Calculated properties

Formula  Functional  Remark  Result
dissociation of adsorbed SiBrCl into SiCl* and Br* on Si-terminated C54 TiSi2(111)  rev-vdW-DF2  the saddle has no imaginary mode on a rigid slab; the saddle is mainly another motion than the bond's breaking  r(Si···Br) of the scissile bond in the transition structure 2.44 Å; net atomic Bader charges summed over the adsorbate in the transition state -0.41 e; ZPE correction to Ea,fwd -0.02 eV
surface decomposition of SiBr2I* to SiBrI* + Br* on the Si termination of tetragonal-phase WSi2(112)  rev-vdW-DF2  the saddle is mainly another motion than the bond's breaking  r(Si···Br) of the scissile bond in the transition structure 2.46 Å; rigid-slab imaginary frequency at the first-order saddle point, given as a positive number 4 cm^-1; net atomic Bader charges summed over the adsorbate in the transition state -0.40 e; ZPE correction to Ea,fwd -0.02 eV